Calculations on the (021) surface of ScTi2N [Cmmm] with r2SCAN yield a work function of 3.19 eV.
Calculations on a (001) slab of Zr<sub>5</sub>Au<sub>3</sub> [P4/mmm, #123] with r2SCAN yield a work function of 4.51 eV.
With r2SCAN, we obtain for the (321) surface of A15 Nb3Al [Pm-3n] a work function of 3.77 eV.
With r2SCAN, we obtain for a (01-18) slab of Sc<sub>4</sub>Zn<sub>3</sub>Ga [R-3m, #166] a work function of 3.95 eV.
Calculations on the (10-14) surface of Li3Sn4Se8 [R-3m] with r²SCAN+rVV10 yield a work function of 4.33 eV.
Calculations on the (211) surface of CsCl-type MnHg [Pm-3m] with r2SCAN yield a work function of 4.22 eV.
Calculations on the (100) surface of ZrCu4Ag [F-43m] with PBEsol yield a work function of 4.59 eV.
With r2SCAN, we obtain for a (001) slab of U<sub>2</sub>NiGe<sub>2</sub> [C2/m, #12] a work function of 3.59 eV.
Calculations on a (10-11) slab of LuMn<sub>6</sub>Ge<sub>6</sub> [P6/mmm, #191] with r2SCAN yield a work function of 4.52 eV.
With r2SCAN, we obtain for a (130) slab of Zr<sub>4</sub>InC<sub>2</sub> [Cmcm, #63] a work function of 3.67 eV.
Calculations on a (111) slab of Zr<sub>3</sub>HgO [Pm-3m, #221] with r²SCAN+rVV10 yield a work function of 4.20 eV.
Calculations on a (111) slab of V<sub>3</sub>Zn [Pm-3n, #223] with PBEsol yield a work function of 4.06 eV.
Calculations on the (102) surface of CoNi4Be [P4/mmm] with r2SCAN yield a work function of 4.75 eV.
With r2SCAN, we obtain for a (210) slab of Mn<sub>2</sub>Ga<sub>3</sub> [P4/m, #83] a work function of 4.53 eV.
Calculations on the (0001) surface of MgTi4Co5 [R-3m] with r2SCAN yield a work function of 3.76 eV.
Calculations on a (107) slab of Sr<sub>3</sub>Pd<sub>2</sub> [I4/mmm, #139] with r²SCAN+rVV10 yield a work function of 2.53 eV.
With r²SCAN+rVV10, we obtain for the (102) surface of Cu3SbTe4 [I-42m] a work function of 5.08 eV.
With PBEsol, we obtain for a (01-18) slab of Ge<sub>5</sub>Te<sub>6</sub> [R-3m, #166] a work function of 4.66 eV.
With r2SCAN, we obtain for a (112) slab of Fe<sub>4</sub>CoSiB<sub>2</sub> [I4/mcm, #140] a work function of 4.25 eV.
With r2SCAN, we obtain for a (31-1) slab of Sc<sub>4</sub>GeTe<sub>3</sub> [C2/m, #12] a work function of 3.51 eV.
Calculations on a (011) slab of Hf<sub>3</sub>CAs [Cmcm, #63] with r2SCAN yield a work function of 3.65 eV.
Calculations on a (103) slab of tetragonal WSi<sub>2</sub> with r2SCAN yield a work function of 4.55 eV. In experiments on WSi2 (I4/mmm), the work function is 4.7 eV (300 K).
Calculations on the (001) surface of DyIr2Si2 [I4/mmm] with r2SCAN yield a work function of 2.89 eV.
With r2SCAN, we obtain for a (201) slab of Sc<sub>8</sub>RuAg<sub>2</sub> [C2/m, #12] a work function of 2.83 eV.